double perovskite Sr₂GdRuO₆ / DFT-r2SCAN / volumetric mass density 6.30 g/cm3 / signed distance to the hull of all other phases (positive above) -15 meV per atom / energy of cohesion 5.77 eV per atom
Ga4SnSb2Te [I-42m] / r²SCAN+rVV10 / volumetric mass density 5.50 g/cm3 / signed distance to the hull of all other phases (positive above) 20 meV per atom / energy of cohesion 3.13 eV per atom
hexagonal Tb [P6₃/mmc] / optB86b-vdW / volumetric mass density 8.64 g/cm3 / signed distance to the hull of all other phases (positive above) -11 meV per atom / total density of states (TDOS) at E_F 1.32 per eV per atom; vs lab value: Tb (hexagonal, P63/mmc): density 8.25 g/cm³ (298 K)
tetragonal Tm₂CdIn₅ [P4/mmm] / DFT-r2SCAN / volumetric mass density 9.05 g/cm3 / signed distance to the hull of all other phases (positive above) -2 meV per atom / total density of states (TDOS) at E_F 0.37 per eV per atom
tetragonal CrOF₃ [P4₁] / r²SCAN+U / volumetric mass density 3.53 g/cm3 / signed distance to the hull of all other phases (positive above) 165 meV per atom
orthorhombic HoMnAl [Imma] / DFT-r2SCAN / volumetric mass density 6.96 g/cm3 / signed distance to the hull of all other phases (positive above) -17 meV per atom / total density of states (TDOS) at E_F 0.79 per eV per atom
defect chalcopyrite HgIn₂Se₄ / r²SCAN+rVV10 / volumetric mass density 6.20 g/cm3 / signed distance to the hull of all other phases (positive above) -22 meV per atom / energy of cohesion 2.98 eV per atom; vs lab value: density 6.3 g/cm³ (defect chalcopyrite)
tetragonal GaGe₂Sb [I4̄2d] / r²SCAN+rVV10 / volumetric mass density 5.44 g/cm3 / signed distance to the hull of all other phases (positive above) 111 meV per atom / energy of cohesion 3.48 eV per atom
Sc2SnTe4 [Pnma] / r²SCAN+rVV10 / volumetric mass density 5.66 g/cm3 / signed distance to the hull of all other phases (positive above) 37 meV per atom / energy of cohesion 4.20 eV per atom
tetragonal RbNbO₃ [P4mm] / DFT-r2SCAN / volumetric mass density 4.63 g/cm3 / signed distance to the hull of all other phases (positive above) 20 meV per atom / energy of cohesion 5.83 eV per atom
Zn4Si2O7(OH)2·H2O [Imm2] / DFT-r2SCAN / volumetric mass density 3.48 g/cm3 / signed distance to the hull of all other phases (positive above) 14 meV per atom / energy of cohesion 4.51 eV per atom; vs lab value: density 3.475 g/cm³ (hemimorphite)
orthorhombic TbPdAs [Pnma] / DFT-r2SCAN / volumetric mass density 9.76 g/cm3 / signed distance to the hull of all other phases (positive above) -4 meV per atom / total density of states (TDOS) at E_F 0.02 per eV per atom
Gd6MnPo2 [P-62m] / DFT-r2SCAN / volumetric mass density 8.70 g/cm3 / signed distance to the hull of all other phases (positive above) -25 meV per atom / energy of cohesion 4.12 eV per atom / total density of states (TDOS) at E_F 0.75 per eV per atom
PbBi6O12 [R-3] / DFT-r2SCAN / volumetric mass density 9.35 g/cm3 / signed distance to the hull of all other phases (positive above) 87 meV per atom / energy of cohesion 3.77 eV per atom / total density of states (TDOS) at E_F 0.47 per eV per atom
hexagonal SrPtSi [P6̄m2] / DFT-r2SCAN / volumetric mass density 7.37 g/cm3 / signed distance to the hull of all other phases (positive above) 130 meV per atom / energy of cohesion 5.01 eV per atom / total density of states (TDOS) at E_F 0.70 per eV per atom
orthorhombic Li₆Au [Cmcm] / DFT-r2SCAN / volumetric mass density 3.04 g/cm3 / signed distance to the hull of all other phases (positive above) 10 meV per atom / energy of cohesion 2.06 eV per atom / total density of states (TDOS) at E_F 0.35 per eV per atom